We ran rMS-RPBEl on TaNb2Co2Al7 (space group Cm) (+1.5% uniaxial strain along [010], other dimensions held) and found that its calculated band gap is 0.0 eV.
We ran WC on rock-salt lanthanum nitride and found that its calculated band gap is 0.0 eV.
We ran rev-vdW-DF2 on HfZrVS₆ (space group P312, trigonal) and found that its calculated band gap is 0.0 eV.
When chalcopyrite AGSe is calculated with HSE06, the calculated band gap is 1.4 eV. In experiments on it, the band gap is 1.83 eV (direct).